Formula  Symmetry  Method  Result
Hg2AsI  R3m  r²SCAN  electronic density of states near the Fermi level (within about 0.4 eV) 0.081 states/eV per atom
L12 NiPd₃  -  PET-OMat-S (machine-learned potential)  bulk elastic modulus 158 GPa